Formula & Space group & Case & Functional & Computed band gap E$_g$ [eV] \\
\hline
La2Pd6P & R-3m & (0001) surface, 17.0 Å film & hybrid DFT (HSE06) & 0.0 \\